Calculated properties

tetragonal Hg1 Mg4 Te8 Zn3 [#81] was studied in r2SCAN+rVV10, where its density equals 4.99 g/cm^3, its formation energy ΔEcp relative to the most competing phases equals 17 meV/atom and its atomisation energy per atom equals 2.79 eV per atom.